According to DFT-LDA, a two-dimensional crystal of MoO$_2$Br$_2$ (Cc) (2 layers) has an electron affinity χ of 5.89 eV.
According to PBE+D3(BJ), a (11$\bar{2}$0) slab of ordered CdS$_{0.6}$Se$_{0.4}$ (R3m) (6.4 Å film) has an electron affinity χ of 3.86 eV.
At the GGA-PBE level, a (11$\bar{2}$0) slab of ferroelectric LiNbO$_3$ (5.1 Å film) shows an electron affinity χ of 2.81 eV. In the lab, LiNbO3 (R3c) shows an electron affinity of 1.5 eV.
According to HSEsol, the (11-20) surface of PbCdSeTe (R3m) (4.3 Å film) has an electron affinity χ of 3.39 eV.
At the GGA-PBEsol level, a (100) thin film of CsHF$_2$ (about 9 Å thick (on the ordered crystal's own axes), with Br for the outermost F) shows an electron affinity χ of 2.27 eV.
According to PBE0@PBE, lead incorporated on the gallium sublattice (PbGa) in a sheet of ordered Al$_{0.5}$Ga$_{0.5}$Cl$_3$ (1 in 4) has an electron affinity χ of 6.22 eV.
According to PBE+D3(BJ), a sheet of W4S3O5 (Cm) (1 layer) (remark: doubtful) has an electron affinity χ of 3.81 eV.
According to DFT-LDA, a (010) slab of ZnSnAsP (Cc) (8.1 Å film) has an electron affinity χ of 4.67 eV.
According to r2SCAN meta-GGA, a two-dimensional crystal of MoSSe has an electron affinity χ of 4.21 eV.
At the DFT-LDA level, a two-dimensional crystal of Si$_3$H shows an electron affinity χ of 3.97 eV.
At the r2SCAN+D3(BJ) level, a two-dimensional crystal of VF$_4$ (P2$_1$/c) (1 layer) shows an electron affinity χ of 7.08 eV.
At the GGA-PBEsol level, a (11$\bar{2}$0) slab of Ge$_5$Si$_2$C (P3m1) (9.4 Å film) shows an electron affinity χ of 4.59 eV.